Ba$_4$PoI$_4$ [C2/m, #12], sulfur-on-iodine substitution (5-fold site), 1 in 12
functional: PET-MAD-S 1.6 (machine-learned potential)
energy of substitution: -1.5 eV

RbCuTe$_3$ [C2/c, #15], palladium-on-copper substitution, 1 in 6
functional: rev-vdW-DF2
remark: doubtful: it includes the strain energy of another functional's geometry
energy of substitution: -0.3 eV

sphalerite (ZnS), iridium-on-zinc substitution, 1 in 16
functional: r²SCAN
energy of substitution: 3.6 eV

Al$_6$C$_3$N$_2$ [R$\bar{3}$m, #166], silicon-on-carbon substitution (4-fold site), 1 in 12
functional: HSE
energy of substitution: 5.1 eV

V$_3$Ir$_5$ [Amm2, #38], silver-on-iridium substitution (site 2 of 3), 1 in 20
functional: N12
remark: doubtful: it includes the strain energy of another functional's geometry
energy of substitution: 1.8 eV

Pd2B [Pnnm], In substituting for Pd, 1 in 16
functional: HSE
energy of substitution: 1.6 eV

VRh [P4/mmm], Ru substituting for V, 1 in 16
functional: DFT-LDA
remark: doubtful: it includes the strain energy of another functional's geometry
energy of substitution: 0.3 eV

Ta2VO6 [P42/mnm], Pt substituting for Ta, 1 in 8
functional: r²SCAN+rVV10
remark: not the ground state
energy of substitution: 7.1 eV

Y$_6$NiBr$_{10}$ [P$\bar{1}$, #2], selenium-on-bromine substitution (site 4 of 5), 1 in 20
functional: MACE-MPA-0+D3(BJ) (machine-learned potential)
energy of substitution: 1.0 eV

V$_3$Mo$_5$N$_8$ [P$\bar{3}$m1, #164], chlorine-on-nitrogen substitution (next to 3 Mo and 3 V), 1 in 16
functional: DFT-LDA
remark: doubtful: it includes the strain energy of another functional's geometry
energy of substitution: 3.5 eV

wadsleyite (Mg$_2$SiO$_4$) [Imma, #74], bismuth-on-silicon substitution, 1 in 4
functional: AM05
remark: doubtful: it includes the strain energy of another functional's geometry
energy of substitution: 7.1 eV

Si6CSn4Ge [P1], Sb substituting for Sn (site 2 of 4), 1 in 12
functional: r²SCAN+D3(BJ)-ATM
remark: doubtful: it includes the strain energy of another functional's geometry
energy of substitution: 0.5 eV

Ba$_2$Zn$_4$Ga$_3$Ge [C222, #21], cadmium-on-gallium substitution (5-fold site), 1 in 9
functional: GGA-PBEsol
remark: doubtful
energy of substitution: 0.4 eV

In$_4$AlAsSb$_4$ [Imm2, #44], tin-on-antimony substitution (site 2 of 4), 1 in 12
functional: HSE
energy of substitution: 1.2 eV

Hf3Rh2In3 [P31m], Sn substituting for In, 1 in 18
functional: r²SCAN+SOC
remark: doubtful: it includes the strain energy of another functional's geometry
energy of substitution: 0.0 eV

AgCu2O4 [C2/c], N substituting for O, 1 in 16
functional: SevenNet-0 (machine-learned potential)
energy of substitution: 3.3 eV